Hf₂LaNaO₆ (I4̄2m, tetragonal) | DFT (PBEsol) | formation energy from the elements: -3.4 eV per atom
Sb2Se3 (Pnma), sheet, 1 layer | PBE+D3(BJ) | formation energy from the elements: -0.1 eV per atom
Nb₂YLaO₈ (C2, monoclinic), neutral O vacancy (V_O) (site 1 of 4), 24 atoms per supercell | DFT (PBEsol) | average displacement of first-nearest-neighbor atoms away from the defect site: 0.025 Å | maximum atomic displacement in the host lattice: 0.132 Å
β-Ga2Se3 (Cc), (010) surface, 12.0 Å film | r²SCAN+D3(BJ) | ionization potential: 5.7 eV
SnCdAs₂(112̄0) (R3̄m, rhombohedral), 4.0 Å thick layer | DFT-LDA | calculated bandgap energy: 1.2 eV [experiment: bulk SnCdAs2 (chalcopyrite, I-42d): band gap 0.26 eV]
MoZrS₄ (P6̄m2, hexagonal) | DFT (PBE) | N(E) within ~0.4 eV of EF: 0.188 states/eV per atom
TiHfS₄ (P2/m, monoclinic), atomically thin sheet, 1L nanosheet | HSEsol | electron affinity (EA): 5.4 eV
Ba₄I₅Cl₃ (Pm, monoclinic) | r2SCAN meta-GGA | θD from elastic constants: 149.9 K
Mo₂W(010) (Fmmm, orthorhombic), 8.9 Å thick layer | DFT-LDA (remark: doubtful: it includes the strain energy of another functional's geometry) | surface energy σ: 3.3 J/m^2
BaCaZr2O6 (P4/mmm) | r2SCAN meta-GGA | unit-cell edge length a: 4.160 Å | unit-cell edge length c: 8.316 Å | ρ: 5.258 g/cc | average nearest-neighbor distance: 2.237 Å | average nearest-neighbor distance around Ca (CN = 12): 2.900 Å
K₃B₂Nb₃O₁₂ (P31m, trigonal), K-site Ba (Ba_K), 1 of 6 replaced | r2SCAN meta-GGA (remark: doubtful: two programs disagree under PBEsol) | calculated max. energy gap near EF: 2.706 eV
Al₃GaO₆ (R3, rhombohedral), neutral Al vacancy (V_Al) (site 1 of 3), 40-atom supercell, referenced to the pure elements | DFT (PBE) | formation energy E_f: 11.7 eV